## NbRh2Al3 (space group #123)
GGA-PBEsol results
lowest optical phonon at the zone centre (negative if imaginary): 115.8 cm⁻¹

## Sr2CuInO3S (space group #129)
SevenNet-0 (machine-learned potential) results
lowest optical phonon at the zone centre (negative if imaginary): -70.05 cm⁻¹

## Mo3In (space group #123)
PET-MAD-S 1.6 (machine-learned potential) results
remark: doubtful: it relaxed to a cell whose proportions differ from the given one's by over 8%
lowest optical phonon at the zone centre (negative if imaginary): 130.0 cm⁻¹

## MgCrF6 (space group #148)
r²SCAN results
lowest optical phonon at the zone centre (negative if imaginary): 117.4 cm⁻¹

## beta-V2O5
r²SCAN+D3(BJ) results
lowest optical phonon at the zone centre (negative if imaginary): 97.56 cm⁻¹

## PtN2O2 (space group #166), at 3 GPa
HSE06+D3 results
lowest optical phonon at the zone centre (negative if imaginary): 73.24 cm⁻¹

## Sc2SbBi (space group #194), at 1.5 GPa
r²SCAN results
lowest optical phonon at the zone centre (negative if imaginary): 59.64 cm⁻¹

## Pb5SnS5Se (space group P3m1), +3.6% biaxial strain in the (0001) plane, other dimensions held
r²SCAN results
lowest optical phonon at the zone centre (negative if imaginary): -58.60 cm⁻¹

## MgCu2SnSeTe3 (space group #8)
PET-MAD-S 1.6+D3(BJ) (machine-learned potential) results
lowest optical phonon at the zone centre (negative if imaginary): 50.96 cm⁻¹

## TiIrP (space group P-62m)
GGA-PBEsol results
lowest optical phonon at the zone centre (negative if imaginary): 69.01 cm⁻¹

## Al2Te2ClBr (space group #8)
PBEsol+D3(BJ)-ATM results
lowest optical phonon at the zone centre (negative if imaginary): 35.47 cm⁻¹

## Na2AgBr3 (space group Immm)
SevenNet-l3i5+D3(BJ) (machine-learned potential) results
lowest optical phonon at the zone centre (negative if imaginary): 42.14 cm⁻¹

## InGa2Zn (space group P4/mmm)
HSE results
remark: doubtful: it relaxed to a cell whose proportions differ from the given one's by over 8%
lowest optical phonon at the zone centre (negative if imaginary): -30.40 cm⁻¹

## LiSc2O3H (space group #71)
MACE-MPA-0 (machine-learned potential) results
lowest optical phonon at the zone centre (negative if imaginary): 118.4 cm⁻¹

## AuAgCl6 (space group #149), +2.25% shear strain between [0001] and [1-100]
MACE-MPA-0 (machine-learned potential) results
lowest optical phonon at the zone centre (negative if imaginary): 57.46 cm⁻¹

## Ga4Al3P7 (space group #160)
GGA-PBEsol results
lowest optical phonon at the zone centre (negative if imaginary): 46.98 cm⁻¹
mean electronic relative permittivity: 9.582
mean lattice thermal conductivity at 300 K: 45.33 W/(m K)
lattice thermal conductivity across the c axis at 300 K: 52.83 W/(m K)
lattice thermal conductivity along the c axis at 300 K: 30.32 W/(m K)
mean lattice thermal conductivity at 300 K with a single isotope of each element: 47.18 W/(m K)